First-principles data

RbLaSe4 [P4/nbm] was studied in strained cells' stresses (r²SCAN), where its longitudinal modulus M passed to AMSET equals 57 GPa.

Mg2Sn3O8 [P63mc] was studied in HSE06, where its calculated bandgap energy equals 3.96 eV.